Simulation summary

Calculations on neutral Xeᵢ in NbCl₃Br (C2/m, #12) (30 atoms per supercell) with HSE06+D3(BJ) yield a calculated largest energy gap near the Fermi level of 1.785 eV and a calculated gap between the highest occupied and lowest unoccupied levels of 1.785 eV.
Calculations on Pt3Si (C2/m) with HSE06 yield a near-Fermi-level density of states (DOS, window half-width ≈ 0.4 eV) of 0.197 states/eV per atom.
With v2-sregTM, we obtain for BaCrO₄(100) surface (Cmcm, #63) (film thickness 7.7 Å) an EA of 4.2 eV.
With r2SCAN, we obtain for Bi3CuGeSe7 (P63) (remark: doubtful) a harmonic average of the effective mass of holes over crystal directions of 1.730 m0.